Computed values

* Ti6Ni7 [R-3m]: PBEsol elastic stiffness c33 309.0 GPa, elastic stiffness c44 66.03 GPa, Poisson's ratio (Hill) 0.295, aggregate compressional wave velocity VP 6.499 km/s, shear sound speed (polycrystalline) 3.502 km/s, θD from elastic constants 498.2 K
* Y3CuAl3Ge2 [P-62m]: PBEsol elastic stiffness c33 170.5 GPa, elastic stiffness c44 84.06 GPa, Poisson's ratio (Hill) 0.233, aggregate compressional wave velocity VP 5.591 km/s, shear sound speed (polycrystalline) 3.298 km/s, θD from elastic constants 406.6 K
* Ti2Nb2C3N [R-3m]: PBEsol elastic stiffness c33 532.7 GPa, elastic stiffness c44 224.8 GPa, Poisson's ratio (Hill) 0.219, aggregate compressional wave velocity VP 9.286 km/s, shear sound speed (polycrystalline) 5.570 km/s, θD from elastic constants 842.2 K
* InAl3P2Sb2 [P3m1]: PBEsol elastic stiffness c33 129.1 GPa, elastic stiffness c44 25.33 GPa, Poisson's ratio (Hill) 0.283, empirically estimated Vickers hardness 4.774 GPa, aggregate compressional wave velocity VP 5.096 km/s, shear sound speed (polycrystalline) 2.803 km/s
* Cs2NiCl5 [I4mm]: r2SCAN elastic stiffness c33 19.11 GPa, elastic stiffness c44 7.79 GPa, maximum spin magnetic moment on a single atom 0.851 Bohr magnetons, Poisson's ratio (Hill) 0.282, aggregate compressional wave velocity VP 2.518 km/s, shear sound speed (polycrystalline) 1.388 km/s
* CsCaSbBr6 [P312]: PBEsol elastic stiffness c33 10.08 GPa, elastic stiffness c44 4.82 GPa, Poisson's ratio (Hill) 0.347, aggregate compressional wave velocity VP 2.136 km/s, shear sound speed (polycrystalline) 1.034 km/s, θD from elastic constants 100.2 K
* MgZr5Zn4 [P4/mmm]: PBEsol elastic stiffness c33 118.6 GPa, elastic stiffness c44 72.35 GPa, Poisson's ratio (Hill) 0.321, aggregate compressional wave velocity VP 4.911 km/s, shear sound speed (polycrystalline) 2.520 km/s, θD from elastic constants 317.7 K
* PdGaO2 [R-3m]: PBEsol elastic stiffness c33 573.4 GPa, elastic stiffness c44 43.40 GPa, Poisson's ratio (Hill) 0.320, aggregate compressional wave velocity VP 6.128 km/s, shear sound speed (polycrystalline) 3.155 km/s, θD from elastic constants 469.9 K
* Ca3LaAl8 [R3m]: HSE06 elastic stiffness c33 116.9 GPa, elastic stiffness c44 44.21 GPa, Poisson's ratio (Hill) 0.221
* Nb6Mn7 [R-3m]: r2SCAN elastic stiffness c33 355.6 GPa, elastic stiffness c44 59.10 GPa, Poisson's ratio (Hill) 0.369, aggregate compressional wave velocity VP 6.191 km/s, shear sound speed (polycrystalline) 2.822 km/s, θD from elastic constants 393.6 K
* BaNi3Zn2 [P6/mmm]: HSE06 elastic stiffness c33 162.2 GPa, elastic stiffness c44 45.90 GPa, Poisson's ratio (Hill) 0.287
* RhCu3Ga3 [P63/m]: PBEsol elastic stiffness c33 265.4 GPa, elastic stiffness c44 59.81 GPa, Poisson's ratio (Hill) 0.394, aggregate compressional wave velocity VP 4.640 km/s, shear sound speed (polycrystalline) 1.937 km/s, θD from elastic constants 277.7 K
* ScAgGa [P63/mmc]: PBEsol elastic stiffness c33 104.3 GPa, elastic stiffness c44 45.29 GPa, Poisson's ratio (Hill) 0.280, aggregate compressional wave velocity VP 4.808 km/s, shear sound speed (polycrystalline) 2.658 km/s, θD from elastic constants 337.2 K
* MgTiTa [P4/nmm]: PBEsol elastic stiffness c33 84.42 GPa, elastic stiffness c44 64.44 GPa, Poisson's ratio (Hill) 0.272
* Nb2FePtSn2 [I-42d]: PBEsol elastic stiffness c33 278.7 GPa, elastic stiffness c44 69.78 GPa, Poisson's ratio (Hill) 0.321, aggregate compressional wave velocity VP 5.160 km/s, shear sound speed (polycrystalline) 2.647 km/s, θD from elastic constants 333.3 K
* MgYPt4Al2 [R-3m]: PBEsol elastic stiffness c33 148.6 GPa, elastic stiffness c44 53.13 GPa, Poisson's ratio (Hill) 0.340, aggregate compressional wave velocity VP 4.166 km/s, shear sound speed (polycrystalline) 2.053 km/s, θD from elastic constants 268.6 K
* Li2TlAsSe4 [I-42m]: r2SCAN elastic stiffness c33 27.96 GPa, elastic stiffness c44 12.26 GPa, maximum zone-centre vibrational frequency of the computational cell 306.5 cm-1, Poisson's ratio (Hill) 0.290, aggregate compressional wave velocity VP 2.963 km/s, shear sound speed (polycrystalline) 1.612 km/s
* Sr2CaZn9 [C2/m]: PBEsol (remark: doubtful: it relaxed to a cell whose proportions differ from the given one's by over 8%) elastic stiffness c33 107.2 GPa, elastic stiffness c44 23.41 GPa, Poisson's ratio (Hill) 0.312, aggregate compressional wave velocity VP 3.832 km/s, shear sound speed (polycrystalline) 2.005 km/s, θD from elastic constants 249.6 K
* La2Pd2Sn [P4/mbm]: PBEsol elastic stiffness c33 119.8 GPa, elastic stiffness c44 38.88 GPa, Poisson's ratio (Hill) 0.331, aggregate compressional wave velocity VP 3.874 km/s, shear sound speed (polycrystalline) 1.946 km/s, θD from elastic constants 225.9 K
* Hf4Ru5Sn [P4/mmm]: PBEsol elastic stiffness c33 396.6 GPa, elastic stiffness c44 88.21 GPa, Poisson's ratio (Hill) 0.288, aggregate compressional wave velocity VP 5.113 km/s, shear sound speed (polycrystalline) 2.788 km/s, θD from elastic constants 364.1 K
* Rb2TeBr4I2 [I4/m]: r2SCAN elastic stiffness c33 19.54 GPa, elastic stiffness c44 4.88 GPa, Poisson's ratio (Hill) 0.308, aggregate compressional wave velocity VP 2.037 km/s, shear sound speed (polycrystalline) 1.073 km/s, θD from elastic constants 105.3 K
* KNa2VO4 [I-42m]: PBEsol elastic stiffness c33 39.51 GPa, elastic stiffness c44 21.50 GPa, Poisson's ratio (Hill) 0.314, aggregate compressional wave velocity VP 4.912 km/s, shear sound speed (polycrystalline) 2.560 km/s, θD from elastic constants 346.2 K
* HfV3C4 [R-3m]: PBEsol elastic stiffness c33 534.6 GPa, elastic stiffness c44 234.5 GPa, Poisson's ratio (Hill) 0.221, aggregate compressional wave velocity VP 8.368 km/s, shear sound speed (polycrystalline) 5.011 km/s, θD from elastic constants 777.6 K
* Pt3Cu2 [R-3m]: PBEsol elastic stiffness c33 363.6 GPa, elastic stiffness c44 59.11 GPa, Poisson's ratio (Hill) 0.340, aggregate compressional wave velocity VP 4.549 km/s, shear sound speed (polycrystalline) 2.238 km/s, θD from elastic constants 312.4 K